DFT results

Calculations on a neutral vacant Ni site in C36 MgNi2 with r2SCAN yield a M_tot(with vacancy) − M_tot(pristine) of 0.31 Bohr magnetons.

Calculations on a neutral vacant Se site in tetragonal ordered Mg0.8Cd0.2Se (I-4) with r²SCAN+rVV10 yield a M_tot(with vacancy) − M_tot(pristine) of 0.00 Bohr magnetons.

With r²SCAN+rVV10, we obtain for a neutral Ga vacancy in Ga2TeSe (R3m) a M_tot(with vacancy) − M_tot(pristine) of 0.00 Bohr magnetons.

Calculations on a neutral vacant Se site in orthorhombic Rb2HgSe2 (Pbam) with r²SCAN+rVV10 yield a M_tot(with vacancy) − M_tot(pristine) of 0.00 Bohr magnetons.

With r²SCAN+U, we obtain for a neutral vacant Ti site in triclinic KNa2BaFeTi3Si4O18 (P1) a M_tot(with vacancy) − M_tot(pristine) of 2 Bohr magnetons.

With r²SCANh, we obtain for a neutral vacant O site in tetragonal MgFeCrO4 (P4122) a M_tot(with vacancy) − M_tot(pristine) of -2 Bohr magnetons.

Calculations on a neutral vacant O site in cubic YCu3Ni4O12 (Im-3) with r2SCAN yield a M_tot(with vacancy) − M_tot(pristine) of 0.00 Bohr magnetons.

Calculations on a neutral vacant O site in cubic perovskite strontium stannate with r2SCAN yield a M_tot(with vacancy) − M_tot(pristine) of 0.00 Bohr magnetons.

With r2SCAN, we obtain for a neutral vacant O site in orthorhombic Ca2AlCrO5 (Ima2) a M_tot(with vacancy) − M_tot(pristine) of 0.00 Bohr magnetons.

Calculations on a neutral Cu vacancy in AgCuS (Cmcm) with r2SCAN yield a M_tot(with vacancy) − M_tot(pristine) of 0.00 Bohr magnetons.

Calculations on a neutral vacant O site in hexagonal Mg2Ti3O8 (P63mc) with r2SCAN yield a M_tot(with vacancy) − M_tot(pristine) of 1.86 Bohr magnetons.

With r²SCAN+rVV10, we obtain for a neutral vacant Ba site in tetragonal Ba8AuSb5 (I-4) a M_tot(with vacancy) − M_tot(pristine) of 0.00 Bohr magnetons.

With r2SCAN, we obtain for a neutral vacant O site in orthorhombic Sr2Ga2O5 (Pbca) a M_tot(with vacancy) − M_tot(pristine) of 0.00 Bohr magnetons.

Calculations on a neutral N vacancy in NaMn2N3 (Cmc21) with r2SCAN yield a M_tot(with vacancy) − M_tot(pristine) of 0.93 Bohr magnetons.

Calculations on a neutral Te vacancy in Al2SiTe (C2/m) with r2SCAN yield a M_tot(with vacancy) − M_tot(pristine) of 0.00 Bohr magnetons.

With r2SCAN, we obtain for a neutral vacant Si site in siliceous ferrierite (silica) (Immm) a M_tot(with vacancy) − M_tot(pristine) of 0.00 Bohr magnetons.

Calculations on a neutral Pb vacancy in Pb2ZrTiO6 (I4mm) with r2SCAN yield a M_tot(with vacancy) − M_tot(pristine) of 0.00 Bohr magnetons.

Calculations on a neutral vacant Se site in cubic Rb2Pb2Se3 (I213) with r²SCAN+rVV10 yield a M_tot(with vacancy) − M_tot(pristine) of 0.00 Bohr magnetons.

With r2SCAN, we obtain for a neutral vacant O site in rhombohedral TmSc(BO3)2 (R-3) (remark: 4f moments left out) a M_tot(with vacancy) − M_tot(pristine) of 0.00 Bohr magnetons.

With r2SCAN, we obtain for a neutral vacant N site in rhombohedral Sc2In2N (R-3m) a M_tot(with vacancy) − M_tot(pristine) of 0.00 Bohr magnetons.

With r²SCAN+rVV10, we obtain for a neutral vacant Se site in orthorhombic CsSmCdSe3 (Cmcm) (remark: 4f moments left out) a M_tot(with vacancy) − M_tot(pristine) of 0.00 Bohr magnetons.

With r2SCAN, we obtain for a neutral vacant Co site in cubic MnCo (Pm-3m) a M_tot(with vacancy) − M_tot(pristine) of -1.1 Bohr magnetons.

With r2SCAN, we obtain for a neutral vacant O site in tetragonal ordered BaZr0.125Ti0.875O3 (I4mm) (remark: unsure) a M_tot(with vacancy) − M_tot(pristine) of 0.00 Bohr magnetons.

Calculations on a neutral vacant Y site in monoclinic Y2PtGe (P21/m) with r2SCAN yield a M_tot(with vacancy) − M_tot(pristine) of 0.00 Bohr magnetons.